First-principles data

MoRuN2 [Pnnm] by r2SCAN (remark: doubtful: it includes the strain energy of another functional's geometry) → formation energy -0.01 eV per atom
HfCrCN [P3m1] by rSCAN (remark: doubtful: it includes the strain energy of another functional's geometry) → formation energy -0.46 eV per atom
orthorhombic strontium stannate [Pnma] by PBEsol+D3(BJ) → formation energy -2.50 eV per atom
NbRuC [P-62m] by PBE → formation energy 0.00 eV per atom
K3CrF7 [P4/mbm] by revPBE (remark: doubtful: it includes the strain energy of another functional's geometry) → formation energy -2.80 eV per atom
Mg3Hg3S5Se [P3m1] by r2SCAN → formation energy -0.92 eV per atom
Cu2CdSnO4 [P312] by r2SCAN → formation energy -1.14 eV per atom
WMoO6 [P4/mmm] by LDA (remark: doubtful: it includes the strain energy of another functional's geometry) → formation energy -2.34 eV per atom
LiRhPtBi [F-43m] by PBEsol → formation energy -0.20 eV per atom
β′-TaRu, P4/mmm symmetry prior to optimization by PET-OMAD-S (machine-learned potential) → formation energy -0.31 eV per atom
Zn2SSe [P3m1] by SevenNet-l3i5 (machine-learned potential) → formation energy -0.75 eV per atom
Tl2FBr [P4/mmm] by PBEsol → formation energy -1.07 eV per atom
TiTaO4 [Cmmm] by r2SCAN (remark: doubtful: it includes the strain energy of another functional's geometry) → formation energy -3.11 eV per atom
YGaAl2N4 [P-42m] by PBE → formation energy -1.18 eV per atom
SrPbZrTiO6 [Pm] by PBE → formation energy -2.81 eV per atom
KScZr2O6 [P4/mmm] by SevenNet-l3i5 (machine-learned potential) → formation energy -2.78 eV per atom